Calculated properties

cubic Y2O3 (Ia-3), Ge on Y's site next to N on O's site, charge 0, on the Y site with 6 O at 2.25 to 2.33 Å, atom: Y with 5 O at 2.17 to 2.41 Å and 1 N at 2.44 Å, 2.4 Å from the defect by r²SCAN → ground-state Bader charge of Y 2.18 e, Δq_Bader(Y) relative to the pristine bulk -0.02 e